formula  symmetry  functional  directional harmonic mean hole mass ⟨1/mh*⟩⁻¹ [m_e]
MoTe₂  P-6m2, No. 187  r²SCAN+rVV10  1.770
HfSSe  C2/m, No. 12  rVV10  0.370